DFT results

When Co$_{3}$Au$_{3}$Sn$_{2}$ (R3m) is calculated with WC, the density of electronic states g(E) within roughly 0.2 eV on either side of the Fermi level is 0.839 states/eV per atom, the spin polarization P close to the Fermi level is -48.46 % and the largest local spin magnetic moment μ$_{spin}$ is 1.558 Bohr magnetons.

We ran DFT-PBE on Sr$_{2}$TiRuO$_{6}$ (I4/m) (+2.4% (001) biaxial strain) and found that its density of electronic states g(E) within roughly 0.2 eV on either side of the Fermi level is 0.253 states/eV per atom, its spin polarization P close to the Fermi level is -78.28 %, its largest local spin magnetic moment μ$_{spin}$ is 1.373 Bohr magnetons, its strain-induced change in total energy is 12.22 meV/atom and its mean in-plane stress σ$_{∥}$ (positive = tensile) is 6.766 GPa.

When Pd$_{2}$Si (Fm$\bar{3}$m) (+1.5% (001) biaxial strain) is calculated with DFT-r2SCAN, the density of electronic states g(E) within roughly 0.2 eV on either side of the Fermi level is 0.443 states/eV per atom, the average Fermi velocity is 7.185 10⁵ m/s, the strain-induced change in total energy is -1.139 meV/atom and the mean in-plane stress σ$_{∥}$ (positive = tensile) is 1.590 GPa.

We ran DFT-PBE on Re3Ga (Cmcm) (at 6 GPa) and found that its density of electronic states g(E) within roughly 0.2 eV on either side of the Fermi level is 0.565 states/eV per atom.

When ordered Zr$_{0.75}$Ti$_{0.25}$Si (Pm) (uniaxial strain ε = -1% along [010]) is calculated with optB86b-vdW, the density of electronic states g(E) within roughly 0.2 eV on either side of the Fermi level is 0.297 states/eV per atom.

When ordered CdSe$_{0.5}$Te$_{0.5}$ (R$\bar{3}$m) (uniaxial [0001] strain of +2.4%, laterally clamped) is calculated with WC, the density of electronic states g(E) within roughly 0.2 eV on either side of the Fermi level is 0.311 states/eV per atom and the average Fermi velocity is 4.902 10⁵ m/s.

When W2ZrS6 (P3m1) (-1% biaxial strain in the (0001) plane) is calculated with DFT (LDA) (remark: doubtful), the density of electronic states g(E) within roughly 0.2 eV on either side of the Fermi level is 0.128 states/eV per atom.

When Mn$_{3}$Ir$_{2}$Al$_{3}$ (P$\bar{6}$m2) (uniaxial strain ε = -2% along [0001]) is calculated with DFT-PBE, the density of electronic states g(E) within roughly 0.2 eV on either side of the Fermi level is 0.563 states/eV per atom, the spin polarization P close to the Fermi level is -25.30 %, the largest local spin magnetic moment μ$_{spin}$ is 3.219 Bohr magnetons, the strain-induced change in total energy is 4.987 meV/atom and the applied uniaxial stress (σ > 0 for tension) is -5.931 GPa.

We ran DFT-r2SCAN on Nb2Cr2CN (P4mm) (-2.25% biaxial strain in the (001) plane, other dimensions held) and found that its density of electronic states g(E) within roughly 0.2 eV on either side of the Fermi level is 0.345 states/eV per atom, its strain-induced change in total energy is 29.56 meV/atom and its mean in-plane stress σ$_{∥}$ (positive = tensile) is -19.73 GPa.

We ran DFT-PBEsol on Ta$_{3}$Al$_{5}$ (Pmmm) (-2% (001) biaxial strain) and found that its density of electronic states g(E) within roughly 0.2 eV on either side of the Fermi level is 0.463 states/eV per atom.

We ran DFT-PBE on Lu$_{2}$VCrO$_{6}$ (P4/mmm) and found that its density of electronic states g(E) within roughly 0.2 eV on either side of the Fermi level is 0.319 states/eV per atom, its spin polarization P close to the Fermi level is 34.08 % and its largest local spin magnetic moment μ$_{spin}$ is 2.542 Bohr magnetons.

We ran DFT (LDA) on Ag2CoSn (Fm-3m) and found that its density of electronic states g(E) within roughly 0.2 eV on either side of the Fermi level is 1.028 states/eV per atom, its average Fermi velocity is 3.111 10⁵ m/s, its spin polarization P close to the Fermi level is -57.37 % and its largest local spin magnetic moment μ$_{spin}$ is 0.994 Bohr magnetons.